Calculated properties

hexagonal aluminium diboride (space group P6/mmm, #191) by optB88-vdW//rev-vdW-DF2 (remark: not checked against measurements) → ΔfG at T = 200 °C within the harmonic approximation -0.044 eV atom⁻¹, ΔfG at T = 300 °C within the harmonic approximation -0.044 eV atom⁻¹, ΔfG at T = 400 °C within the harmonic approximation -0.045 eV atom⁻¹
Ni5P2 (space group P63cm) by rev-vdW-DF2 (remark: not checked against measurements; has imaginary modes) → ΔGf at T = 200 °C (harmonic, reference states: solid Ni, black P) -0.467 eV atom⁻¹, ΔGf at T = 300 °C (harmonic, reference states: solid Ni, black P) -0.470 eV atom⁻¹, ΔGf at T = 400 °C (harmonic, reference states: solid Ni, black P) -0.472 eV atom⁻¹
orthorhombic Ta₅B₆ (space group Cmmm, #65) by r²SCAN+rVV10//rev-vdW-DF2 (remark: not checked against measurements) → ΔfG at T = 200 °C within the harmonic approximation -0.854 eV atom⁻¹, ΔfG at T = 300 °C within the harmonic approximation -0.851 eV atom⁻¹, ΔfG at T = 400 °C within the harmonic approximation -0.847 eV atom⁻¹
monoclinic zirconium chloride (space group P2/c, #13) by rev-vdW-DF2 (remark: not checked against measurements; has imaginary modes) → ΔfG at T = 200 °C, harmonic, referenced to Zr(s) + Cl₂(g) at p(Cl₂) = 1 bar -1.676 eV atom⁻¹, ΔfG at T = 300 °C, harmonic, referenced to Zr(s) + Cl₂(g) at p(Cl₂) = 1 bar -1.616 eV atom⁻¹, ΔfG at T = 400 °C, harmonic, referenced to Zr(s) + Cl₂(g) at p(Cl₂) = 1 bar -1.557 eV atom⁻¹
orthorhombic platinum(IV) fluoride (space group Fdd2, #43) by r²SCAN+rVV10//rev-vdW-DF2 (remark: not checked against measurements; has imaginary modes) → ΔfG at T = 200 °C, harmonic, referenced to Pt(s) + F₂(g) at p(F₂) = 1 bar -1.125 eV atom⁻¹, ΔfG at T = 300 °C, harmonic, referenced to Pt(s) + F₂(g) at p(F₂) = 1 bar -1.060 eV atom⁻¹, ΔfG at T = 400 °C, harmonic, referenced to Pt(s) + F₂(g) at p(F₂) = 1 bar -0.996 eV atom⁻¹
hexagonal zirconium(III) iodide (space group P6₃/mcm, #193) by RPBE//rev-vdW-DF2 (remark: not checked against measurements; has imaginary modes) → ΔfG at T = 200 °C, harmonic, referenced to Zr(s) + I2(g) at p(I2) = 1 bar -0.664 eV atom⁻¹, ΔfG at T = 300 °C, harmonic, referenced to Zr(s) + I2(g) at p(I2) = 1 bar -0.606 eV atom⁻¹, ΔfG at T = 400 °C, harmonic, referenced to Zr(s) + I2(g) at p(I2) = 1 bar -0.548 eV atom⁻¹
rhombohedral triniobium octaiodide (space group R3̄m, #166) by RPBE//rev-vdW-DF2 (remark: not checked against measurements; open d shells are described poorly without a U) → ΔfG at T = 200 °C, harmonic, referenced to Nb(s) + I2(g) at p(I2) = 1 bar -0.165 eV atom⁻¹, ΔfG at T = 300 °C, harmonic, referenced to Nb(s) + I2(g) at p(I2) = 1 bar -0.102 eV atom⁻¹, ΔfG at T = 400 °C, harmonic, referenced to Nb(s) + I2(g) at p(I2) = 1 bar -0.040 eV atom⁻¹
AlB2-type zirconium boride by r²SCAN+rVV10//rev-vdW-DF2 (remark: not checked against measurements) → ΔfG at T = 200 °C within the harmonic approximation -1.075 eV atom⁻¹, ΔfG at T = 300 °C within the harmonic approximation -1.071 eV atom⁻¹, ΔfG at T = 400 °C within the harmonic approximation -1.066 eV atom⁻¹
tetragonal dimolybdenum nitride by rev-vdW-DF2 (remark: not checked against measurements; has imaginary modes) → ΔfG at T = 200 °C, harmonic, referenced to Mo(s) + N₂(g) at p(N₂) = 1 bar -0.258 eV atom⁻¹, ΔfG at T = 300 °C, harmonic, referenced to Mo(s) + N₂(g) at p(N₂) = 1 bar -0.232 eV atom⁻¹, ΔfG at T = 400 °C, harmonic, referenced to Mo(s) + N₂(g) at p(N₂) = 1 bar -0.207 eV atom⁻¹
Ni3N (space group P6322) by optB88-vdW//rev-vdW-DF2 (remark: not checked against measurements) → ΔfG at T = 200 °C, harmonic, referenced to Ni(s) + N₂(g) at p(N₂) = 1 bar 0.083 eV atom⁻¹, ΔfG at T = 300 °C, harmonic, referenced to Ni(s) + N₂(g) at p(N₂) = 1 bar 0.103 eV atom⁻¹, ΔfG at T = 400 °C, harmonic, referenced to Ni(s) + N₂(g) at p(N₂) = 1 bar 0.123 eV atom⁻¹
orthorhombic Zn₁₂Pt₇ (space group Pbam, #55) by rev-vdW-DF2 (remark: not checked against measurements) → ΔfG at T = 200 °C within the harmonic approximation -0.462 eV atom⁻¹, ΔfG at T = 300 °C within the harmonic approximation -0.459 eV atom⁻¹, ΔfG at T = 400 °C within the harmonic approximation -0.457 eV atom⁻¹
triclinic niobium(V) iodide (space group P1̄, #2) by optB88-vdW//rev-vdW-DF2 (remark: not checked against measurements; has imaginary modes) → ΔfG at T = 200 °C, harmonic, referenced to Nb(s) + I2(g) at p(I2) = 1 bar -0.525 eV atom⁻¹, ΔfG at T = 300 °C, harmonic, referenced to Nb(s) + I2(g) at p(I2) = 1 bar -0.462 eV atom⁻¹, ΔfG at T = 400 °C, harmonic, referenced to Nb(s) + I2(g) at p(I2) = 1 bar -0.401 eV atom⁻¹
monoclinic niobium(IV) chloride (space group C2/m, #12) by RPBE//rev-vdW-DF2 (remark: not checked against measurements) → ΔfG at T = 200 °C, harmonic, referenced to Nb(s) + Cl₂(g) at p(Cl₂) = 1 bar -0.883 eV atom⁻¹, ΔfG at T = 300 °C, harmonic, referenced to Nb(s) + Cl₂(g) at p(Cl₂) = 1 bar -0.819 eV atom⁻¹, ΔfG at T = 400 °C, harmonic, referenced to Nb(s) + Cl₂(g) at p(Cl₂) = 1 bar -0.756 eV atom⁻¹
HfP2 (space group Pnma) by rev-vdW-DF2 (remark: not checked against measurements) → ΔGf at T = 200 °C (harmonic, reference states: solid Hf, black P) -0.955 eV atom⁻¹, ΔGf at T = 300 °C (harmonic, reference states: solid Hf, black P) -0.951 eV atom⁻¹, ΔGf at T = 400 °C (harmonic, reference states: solid Hf, black P) -0.947 eV atom⁻¹
RhH (space group Fm-3m) by optB88-vdW//rev-vdW-DF2 (remark: not checked against measurements) → ΔfG at T = 200 °C, harmonic, referenced to Rh(s) + H₂(g) at p(H₂) = 1 bar 0.192 eV atom⁻¹, ΔfG at T = 300 °C, harmonic, referenced to Rh(s) + H₂(g) at p(H₂) = 1 bar 0.215 eV atom⁻¹, ΔfG at T = 400 °C, harmonic, referenced to Rh(s) + H₂(g) at p(H₂) = 1 bar 0.237 eV atom⁻¹
hexagonal WC (space group P-6m2) by rev-vdW-DF2 (remark: not checked against measurements) → ΔfG at T = 200 °C within the harmonic approximation -0.225 eV atom⁻¹, ΔfG at T = 300 °C within the harmonic approximation -0.223 eV atom⁻¹, ΔfG at T = 400 °C within the harmonic approximation -0.220 eV atom⁻¹